{"formula": "silicon", "case": "defect pair of a substitutional germanium atom and a substitutional gold atom (Ge_Si–Au_Si), spin magnetic moments of 3 and 2 μB in charge states 0 and -1, respectively, metastable in charge state -1", "xc": "HISS", "remark": "the spin is unsure; the pair isn't bound at some charges; such barriers missed their lab check, and real ones can be far lower", "Marcus barrier height for electron trapping at the defect with charge 0 [eV]": 0.14, "Eb (Marcus), hole capture, q = -1 [eV]": 0.89}